DFT results

Q: What does r²SCAN give for K2HfH6 in P-62m (+1.5% biaxial strain in the (0001) plane)?
A: The strain component in the direction normal to (0001) is -0.257 %.

Task: estimate the PBEsol result for Mn<sub>2</sub>Sb<sub>2</sub>Sr in P-3m1, No. 164 ((0001)-plane biaxial strain: -1%) (remark: not the ground state).
Answer: strain component in the direction normal to (0001) 0.777 %

Task: estimate the HSE06 result for AuLaO<sub>2</sub> in R-3m, No. 166 ((0001)-plane biaxial strain: +1%).
Answer: strain component in the direction normal to (0001) -0.718 %

Task: estimate the r²SCAN result for Al<sub>2</sub>C<sub>2</sub>Sr in P-3m1, No. 164 ((0001)-plane biaxial strain: +0.5%).
Answer: strain component in the direction normal to (0001) -0.171 %

Task: estimate the r²SCAN result for NiAs-type PtSn in P63/mmc (-0.75% biaxial strain in the (0001) plane).
Answer: strain component in the direction normal to (0001) 0.458 %

Task: estimate the r²SCAN result for GaInO<sub>4</sub>Zn in R3m, No. 160 ((0001)-plane biaxial strain: -1%).
Answer: strain component in the direction normal to (0001) 0.950 %

Task: estimate the r²SCAN result for CsYSnCl6 in P312 (-2.25% biaxial strain in the (0001) plane).
Answer: strain component in the direction normal to (0001) 3.826 %

Q: What does r2SCAN+D3(BJ) give for S<sub>3</sub>Se<sub>3</sub>Sn<sub>2</sub>Zr in P3m1, No. 156 ((0001)-plane biaxial strain: -0.5%)?
A: The strain component in the direction normal to (0001) is 0.313 %.

Q: What does r²SCAN give for PbSSeSn in R3m, No. 160 ((0001)-plane biaxial strain: +1.6%)?
A: The strain component in the direction normal to (0001) is -1.611 %.

Task: estimate the r²SCAN result for Ba<sub>2</sub>FN in R-3m, No. 166 ((0001)-plane biaxial strain: +0.8%).
Answer: strain component in the direction normal to (0001) -0.781 %

Task: estimate the r2SCAN+D3(BJ) result for 1T-S<sub>2</sub>Ta ((0001)-plane biaxial strain: +2.4%).
Answer: strain component in the direction normal to (0001) -1.089 %

Q: What does r2SCAN+rVV10 give for Ge<sub>2</sub>PbSnTe<sub>6</sub> in P312, No. 149 ((0001)-plane biaxial strain: +0.5%)?
A: The strain component in the direction normal to (0001) is -0.174 %.

Task: estimate the HSE06 result for Cd<sub>5</sub>SSe<sub>5</sub>Zn in R3, No. 146 ((0001)-plane biaxial strain: +1%).
Answer: strain component in the direction normal to (0001) -0.820 %

Q: What does HSE06 give for RbLi2SbBr6 in R-3 (+0.8% biaxial strain in the (0001) plane)?
A: The strain component in the direction normal to (0001) is -0.529 %.

Q: What does r²SCAN give for Mg<sub>3</sub>O<sub>4</sub>Zn in P3m1, No. 156 ((0001)-plane biaxial strain: +1.5%)?
A: The strain component in the direction normal to (0001) is -1.212 %.

Q: What does HSE06 give for GeMoSi in P3<sub>2</sub>12, No. 153 ((0001)-plane biaxial strain: +0.75%)?
A: The strain component in the direction normal to (0001) is -0.443 %.

Q: What does r²SCAN give for BiI<sub>6</sub>Li<sub>2</sub>Na in R3, No. 146 ((0001)-plane biaxial strain: -1.5%)?
A: The strain component in the direction normal to (0001) is 1.232 %.

Q: What does PBEsol give for Ba<sub>2</sub>BiO<sub>6</sub>Sc in R-3, No. 148 ((0001)-plane biaxial strain: +1%)?
A: The strain component in the direction normal to (0001) is -0.679 %.

Task: estimate the r²SCAN result for BaCuIrNi in R3m, No. 160 ((0001)-plane biaxial strain: -0.8%).
Answer: strain component in the direction normal to (0001) 0.309 %

Task: estimate the r²SCAN result for ZrHfNbN3 in P3m1 (-1.5% biaxial strain in the (0001) plane).
Answer: strain component in the direction normal to (0001) 1.383 %

Task: estimate the HSE06+D3 result for HfI<sub>6</sub>Ru in P-31m, No. 162 ((0001)-plane biaxial strain: -0.75%).
Answer: strain component in the direction normal to (0001) 0.119 %

Task: estimate the r2SCAN+D3(BJ) result for InTe in R3m, No. 160 ((0001)-plane biaxial strain: -1.5%).
Answer: strain component in the direction normal to (0001) 1.105 %

Task: estimate the r²SCAN result for Al<sub>2</sub>GaN<sub>3</sub> in P6<sub>3</sub>mc, No. 186 ((0001)-plane biaxial strain: +1%).
Answer: strain component in the direction normal to (0001) -0.509 %

Task: estimate the r²SCAN result for InLuMg<sub>2</sub>Y<sub>2</sub> in P-3m1, No. 164 ((0001)-plane biaxial strain: +1.5%).
Answer: strain component in the direction normal to (0001) -0.339 %

Q: What does r²SCAN give for trigonal BaSi2 in P-3m1 (-1.5% biaxial strain in the (0001) plane)?
A: The strain component in the direction normal to (0001) is 1.047 %.

Task: estimate the r²SCAN result for As<sub>2</sub>CrHf in P-3m1, No. 164 ((0001)-plane biaxial strain: +1%).
Answer: strain component in the direction normal to (0001) -0.754 %

Q: What does HSE06+D3 give for Bi<sub>4</sub>S<sub>3</sub>Sb<sub>2</sub> in P-3m1, No. 164 ((0001)-plane biaxial strain: +1.5%)?
A: The strain component in the direction normal to (0001) is -1.529 %.

Task: estimate the HSE06 result for Al<sub>5</sub>As<sub>3</sub>InP<sub>3</sub> in P3m1, No. 156 ((0001)-plane biaxial strain: -3%).
Answer: strain component in the direction normal to (0001) 1.617 %

Task: estimate the r²SCAN result for BeTe<sub>2</sub>Zn in R3m, No. 160 ((0001)-plane biaxial strain: -1.2%).
Answer: strain component in the direction normal to (0001) 0.602 %

Task: estimate the r²SCAN result for SiSn in P-6m2 (+2% biaxial strain in the (0001) plane).
Answer: strain component in the direction normal to (0001) -0.567 %

Task: estimate the r²SCAN result for CoNiPt<sub>2</sub>Si<sub>2</sub> in R3m, No. 160 ((0001)-plane biaxial strain: +1.5%).
Answer: strain component in the direction normal to (0001) -2.236 %

Task: estimate the r²SCAN result for As<sub>4</sub>GaIn<sub>4</sub>P in R3m, No. 160 ((0001)-plane biaxial strain: +4.5%).
Answer: strain component in the direction normal to (0001) -2.316 %